First-principles data

| formula | system | theory | net Bader charge on the adsorbate [e] | vacuum level shift on adsorption [eV] |
|---|---|---|---|---|
| Si(100)-(2×1) with one H on each dimer atom and adsorbed NH₃ | coverage 0.85 per nm², intact | r2SCAN+rVV10 | 0.00 | -0.29 |